formula & space group & system & method & remark & result \\
\hline
β-Si3N4(10-10) (NH2: 4.5 nm⁻², NH: 4.5 nm⁻²) & - & band of the antisymmetric Hf-N stretch of N bonded to two C and Hf (mixed with the rock of CH3 bonded to N; one mode per cell) at the reacting site after the step N-H* + Hf(NMe2)4 → N-Hf(NMe2)3* + HNMe2, cell area 1.3 nm² & rev-vdW-DF2 & not checked against measurements; the product may have lower forms; less sure, as it couples to atoms that were held & infrared intensity per cell for polarization perpendicular to the surface 0.1 km/mol \\
gas-phase reaction Al(C2H5)I2 + HI → AlI3 + C2H6 & - & - & transition-state theory with Eckart tunneling on PW6B95-D3(BJ)//ωB97X-D3(BJ) & the same calculation in ωB97M-V missed its lab check on rates & log10(k_∞/cm³ molecule⁻¹ s⁻¹) at 100 °C -15.7; log10(k_∞/cm³ molecule⁻¹ s⁻¹) at 200 °C -15.3; log10(k_∞/cm³ molecule⁻¹ s⁻¹) at 300 °C -15.0; log10(k_∞/cm³ molecule⁻¹ s⁻¹) at 400 °C -14.8 \\
h-BN & P6_3/mmc, no. 194 & Si-vacancy pair (Si_{B}–v_{B}), at the experimental lattice parameters, charge state -2 & r2SCAN meta-GGA & such values missed their lab check, which had only other elements & defect-induced change in the 1s binding energy of one boron atom 3.9 Å from the center of the defect (initial-state model, relative to the perfect crystal) -1.55 eV \\
GaSb & - & Co dopant on a Ga site, ground-state configuration in each charge state & DD-r²SCAN & not checked against measurements & isotropic elastic dipole in charge state -1 with the Fermi level at the VBM (positive for lattice expansion) -2.1 eV \\
monoclinic HfO2 & P2_1/c, no. 14 & Rh dopant on a Hf site, charge +1, spin 1, about C1 symmetry, nucleus: O with 1 Rh at 2.14 Å and 3 Hf at 2.17 to 2.37 Å, 2.14 Å from the atom with the most spin & HSE06 hybrid DFT & - & p contribution to the site's PAW-sphere spin magnetisation 0.024 electrons \\
amorphous In-Ga-Zn-O (In:Ga:Zn = 1:1:4) & - & O atom (bonded to 1 Ga and 2 Zn at 1.84 to 2.00 Å), quenched structure 6, no defects & LAK on r²SCAN geometries & such values missed their lab check; a learned potential made the glass & ¹⁷O NMR quadrupolar coupling parameter C_Q 4.60 MHz \\
reaction of H3PO4 with Ge(OH)3–OSiH3 (model compound for oxidized SiGe) that cleaves the Ge–O linkage in aqueous solution & - & etchant 1 mol dm⁻³, 1 additional explicit solvent water, associative mechanism & LC-ωPBE-D3(BJ)/SMD//B3LYP-D4 & this method missed its lab check & activation free energy at 25 °C (largest rise from the reactants or any earlier minimum) 42.2 kJ/mol; log10 of the per-bond transition state theory rate in s⁻¹ at 25 °C in 1 M etchant 5.4 \\
Mo diffusion along the coincidence-site-lattice interface between Rh(111) and O-terminated α-quartz SiO2(0001) & - & 13:4 lattice match, 13.9° rotation, strains of -1.5% and -1.5% in SiO2 & RPBE & the same calculation in r2SCAN missed its lab check; an idealized interface; metastable, as the host can rebuild around the defect; not relaxed in its magnetic state & segregation energy, E_seg, with respect to the most stable bulk site in Rh (negative for attraction) -1.30 eV \\
amorphous In-Zn-O with In:Zn = 2:1 & - & In atom (bonded to 6 O; to 5 O without the defect; 3.88 Å from the defect) at an O vacancy holding two H (charge 0; as two H on metals; the missing O was bonded to 3 In and 1 Zn; nearest metals In at 2.0 Å, In at 2.1 Å, In at 2.4 Å, Zn at 2.7 Å and In at 3.3 Å) & LAK on r²SCAN geometries & such values missed their lab check, which had only other elements; a learned potential made the glass & ¹¹⁵In NMR quadrupolar coupling parameter C_Q -158 MHz \\
reaction HCOOH* → HCO* + OH* on Ru(0001) precovered with 1.3 dmbd per nm² & - & 1.59 nm² cell, dmbd: 2,3-dimethylbutadiene & RPBE//rev-vdW-DF2 & not checked against measurements; an adsorbed state may be short-lived & energy of reaction with all species adsorbed separately -0.03 eV \\
polar Pca2_1 Hf0.5Zr0.5O2(001) slab between the (110) faces of two molybdenum electrodes shorted together & - & 8 cation planes thick, ordered alloy, bcc Mo strained to fit the film, single domain, polarization counted from cubic fluorite, with Ge in place of all the outermost cations at its top interface, at the top electrode & r²SCAN+rVV10 & this method missed its lab check; an interface reacted; includes any change in the interface's bonding & change in electron barrier height on polarisation reversal (pointing away from the electrode minus towards it) 1.68 eV; effective screening length of the metal–ferroelectric interface 0.173 Å \\
the reaction AlH(CH3)2* → Al(CH3)2* + H* on Al/Sc-terminated Al3Sc(111) precovered with 10.3 Sc per nm² & - & 1.16 nm² cell & rev-vdW-DF2 & this method missed its lab check on clean surfaces' barriers & saddle-point energy with respect to the gaseous reactant -2.53 eV \\
α-Al2O3 & R-3c & C on O's site next to Si on Al's site, charge +2, C1 symmetry & r2SCAN meta-GGA & - & C-O bond distance at the defect in the 80-site cell with one k-point 1.570 Å; Si–O separation averaged over 3 neighbours of the defect's silicon atom (80-site supercell, single-k-point sampling) 1.781 Å; total spin magnetic moment 1 Bohr magnetons \\
bixbyite Y2O3 & - & F-Zr pair (F_{O}–Zr_{Y}), charge 0, on the Y site with 6 O at 2.25 to 2.33 Å, atom: F with 3 Y at 2.25 to 2.38 Å and 2 O at 2.80 to 2.86 Å, part of the defect & r²SCAN ΔSCF & such values missed their lab check, which had only other elements & F 1s BE shift referenced to the fluorine-on-oxygen defect with charge +1 -1.01 eV; initial-state term of ΔE_B(F 1s) (reference: F on the O site, defect charge +1) -0.81 eV; final-state screening term in ΔE_B(F 1s) relative to F_O(q = +1) -0.20 eV \\
amorphous In-Zn-O with In:Zn = 1:3 & - & O atom (of a hydroxyl; neighbours Zn at 2.09 Å (which has 4 O), In at 2.19 Å (6 O), In at 2.34 Å (6 O); H at 0.986 Å; 0.99 Å from the defect) at interstitial H (charge +1; as a hydroxyl; nearest metals Zn at 2.4 Å, Zn at 2.4 Å, Zn at 2.6 Å, In at 2.6 Å and In at 2.9 Å) & HSE06 ΔSCF on r²SCAN geometries & a learned potential made the glass; without the cell's charged background, about 0.2 eV higher per unit of positive charge & O 1s core-level shift (CLS) from the mean O binding energy in the pristine film 1.90 eV \\
cubic NbN & Fm-3m, no. 225 & [111] tensile test at a constant confining pressure of 4 GPa, other stresses relaxed, stress and strain measured from the hydrostatically compressed state & r2SCAN meta-GGA & in r2SCAN the structure is unstable, or nearly so, even before it's strained & transverse strain perpendicular to the loading direction and to [1-10] at 30% tensile strain -8.0 %; transverse strain perpendicular to the loading direction and to [1-10] at 32.5% tensile strain -8.3 %; transverse strain perpendicular to the loading direction and to [1-10] at 35% tensile strain -8.5 %; transverse strain perpendicular to the loading direction and to [1-10] at 37.5% tensile strain -8.6 %; transverse strain perpendicular to the loading direction and to [1-10] at 40% tensile strain -8.8 %; transverse strain perpendicular to the loading direction and to [1-10] at 42.5% tensile strain -8.9 % \\
reaction Cu(P(CH3)3)(Cp)* → Cu(cyclo[CCHCHCHCH])(P(CH3)3)* + H* on Al-terminated θ-CuAl2(001) precovered with 3.3 (Cp) per nm² & - & surface cell area 1.83 nm² & r²SCAN+rVV10//rev-vdW-DF2 & the same calculation in rev-vdW-DF2 missed its lab check on clean surfaces' barriers; the surface itself rearranges; the layer rearranges into a higher form than its reference, and a lower one may exist; the search may have missed a lower arrangement of the layer; it binds differently on the clean surface & E_TS(covered) − E_TS(clean), both relative to the gas phase 1.07 eV \\
GaP & - & N-Te pair (N_{P}–Te_{P}), charge state +1 & r2SCAN meta-GGA & such values missed their lab check, which had only other elements; one k-point can split like atoms by about 0.3 eV & defect-induced change in the 2p binding energy of one gallium atom 1.4 Å from the center of the defect (initial-state model, relative to the perfect crystal) 0.91 eV; mean initial-state Ga 2p binding energy shift of 2 atoms at 2.8 Å from the defect centre, relative to the pristine crystal 0.75 eV; mean initial-state Ga 2p binding energy shift of 2 atoms at 3.3 Å from the defect centre, relative to the pristine crystal 0.46 eV; defect-induced change in the 2p binding energy of one gallium atom 3.8 Å from the center of the defect (initial-state model, relative to the perfect crystal) 0.61 eV; mean initial-state P 2p binding energy shift of 2 atoms at 4.2 Å from the defect centre, relative to the pristine crystal 0.24 eV; defect-induced change in the 2p binding energy of one gallium atom 4.4 Å from the center of the defect (initial-state model, relative to the perfect crystal) 0.54 eV \\
a-SiO2 (4.1 OH/nm²) & - & band of the Si-O stretch of O bonded to C and Si (mixed with the symmetric Si-O stretch of O bonded to two Si; O-C stretch of CH3 bonded to O; 2 modes per cell) at the reacting site after the step O-H* + Si(nPr)(OMe)3 → O-Si(OMe)3* + C3H8, cell area 1.5 nm² & r²SCAN+rVV10 & such values missed their lab check in r2SCAN+rVV10; one small patch, and a learned potential made the glass; the product may have lower forms & intensity-weighted mean harmonic frequency 813 cm-1; harmonic frequency ω of the deuterated analog (D for H) 804 cm-1 \\
zinc-blende ZnS(110) with 1 ML of H2S (one per surface Zn), one-third dissociated into SH and H & - & band of the S-H stretch of SH bonded to Zn (one mode per cell) at the reacting site before the step S-H* + MoO2Cl2 → S-MoO2Cl* + HCl, cell area 1.2 nm² & rev-vdW-DF2 & not checked against measurements & infrared intensity per cell for polarization perpendicular to the surface 0.1 km/mol \\
gas-phase reaction MoClF5 + HCl → MoCl2F4 + HF & - & - & transition-state theory with Eckart tunneling on ωB97M-V//ωB97X-D3(BJ) & this method missed its lab check on rates & log10 of the per-collision reaction probability at 100 °C in the high-pressure limit -16.9; log10 of the per-collision reaction probability at 200 °C in the high-pressure limit -14.2; log10 of the per-collision reaction probability at 300 °C in the high-pressure limit -12.4; log10 of the per-collision reaction probability at 400 °C in the high-pressure limit -11.2 \\
zircon-type HfSiO4 & - & Al-F pair (Al_{Si}–F_{O}), charge 0, atom: Hf with 7 O at 2.05 to 2.28 Å and 1 F at 2.18 Å, 2.2 Å from the defect & r2SCAN meta-GGA & - & QTAIM atomic charge of Hf in the ground state 2.74 e; Hf Bader charge variation ΔQ with respect to the perfect lattice 0.00 e \\
amorphous Ga-Zn-O with Ga:Zn = 5:1 & - & H atom (neighbours Ga at 1.55 Å (which has 3 O), Ga at 2.13 Å (4 O); nearest O at 2.48 and 2.81 Å) at an O vacancy holding one H (charge +1; as H on metal; the missing O was bonded to 3 Ga; nearest metals Ga at 1.8 Å, Ga at 2.3 Å, Ga at 3.1 Å, Zn at 3.1 Å and Ga at 3.5 Å) & LAK on r²SCAN geometries & such values missed their lab check, which had only other elements; a learned potential made the glass & ²H NMR quadrupolar coupling parameter C_Q 0.081 MHz; η_Q 0.21 \\
cubic Mg3CdTe4 & P-43m, no. 215 & Pd dopant on a Cd site, atomically ordered alloy & r²SCAN+rVV10 & - & nearest-neighbour Pd–Te distance, charge state -1 2.70 Å; off-center displacement of Pd (charge state -1) 0.01 Å \\
Mo((CH3)3CN)2(N(CH3)2)2 adsorbed on Si-terminated Mo3Si(110) & - & - & rev-vdW-DF2 & - & change in zero-point vibrational energy (ZPVE) upon adsorption 0.07 eV; Bader charge on the adsorbate (net) -1.66 e \\
t-HfO2:Ba (P42/nmc) with 6.25% Ba on the cation sublattice and 3.12% charge-compensating V_O on the O sublattice & - & coherent with the (001) plane of the polar phase at -2% biaxial strain, in its own most stable orientation, one SQS supercell (Hf30Ba2O62) & r2SCAN meta-GGA & the same calculation in r2SCAN+rVV10 missed its lab check; the tetragonal cell is distorted, and is tetragonal only on average & average clamped static dielectric constant 26.1; zero-frequency relative permittivity along the film normal at constant strain, with the tetrad axis parallel to the normal 22.3; smallest eigenvalue of the static ε_r tensor at zero strain change 21.8; intermediate principal value of the clamped static dielectric tensor 28.1; largest principal static ε_r at constant strain 28.4 \\
initially clean Ge(100)-p(2×2) with buckled dimers after adsorption of 12.5 S atoms per nm² & - & reaction S(g) → S(surface), 1.28 nm² surface cell & r²SCAN+rVV10 & this method missed its lab check on metals; a rebuilt layer, which a real surface needn't reach & mean ΔE_rxn from zero up to this coverage -3.97 eV \\
tetragonal (P42/nmc) ZrO2 with Si on 3.12% of the cation sites and Sn on 3.12% of the cation sites & - & stress-free, one quasi-random Zr30SiSnO64 cell & HSE06 hybrid DFT & not checked against measurements & calculated electronic band gap (counting any defect levels) 5.71 eV \\
tetragonal Al2SbAs & P-4m2, no. 115 & Cl dopant on a Sb site, chemically ordered alloy, growth conditions giving the lowest formation energy, Δμ(Cl) = -2.47 eV, Δμ(Sb) = -0.48 eV with respect to elemental Cl and Sb & r²SCAN+rVV10 with HSE06 band edges & not checked against measurements & formation energy in the +2 charge state with the Fermi level at the valence band maximum 0.79 eV; formation energy in the +1 charge state with the Fermi level at the valence band maximum 1.55 eV; formation energy in the 0 charge state with the Fermi level at the valence band maximum 1.96 eV; formation energy with the Fermi level at midgap 1.96 eV \\
beta-Ga2O3 & - & Bi dopant on a Ga site, neutral defects on octahedrally coordinated Ga sites at 1×10²⁰ cm⁻³ & r²SCAN + T-matrix and Boltzmann transport & this method missed its lab check & mean phonon-defect scattering rate τ⁻¹ at a frequency of 1.5 THz 210 ns⁻¹; mean phonon-defect scattering rate τ⁻¹ at a frequency of 2 THz 97 ns⁻¹; mean phonon-defect scattering rate τ⁻¹ at a frequency of 3 THz 140 ns⁻¹; mean phonon-defect scattering rate τ⁻¹ at a frequency of 4 THz 76 ns⁻¹; mean phonon-defect scattering rate τ⁻¹ at a frequency of 6 THz 79 ns⁻¹ \\
Mo((CH3)3CN)2(CH3NCH2)(N(CH3)2) adsorbed on Mo/Si-terminated tetragonal MoSi2(110) & - & - & r²SCAN+rVV10//rev-vdW-DF2 & the same calculation in rev-vdW-DF2 missed its lab check & formation energy (reference phases: Mo(s), CH4(g), NH3(g), H2(g)) 9.06 eV \\
zinc-blende InP & F-43m & H on P's site, neutral, H relaxed off the site, like an interstitial beside a vacancy & PBEsol (partly with r²SCAN force constants) + T-matrix & not checked against measurements & minimum resonant phonon-scattering frequency, sharp or broad, from the phase shifts δ(ω) 1.4 THz \\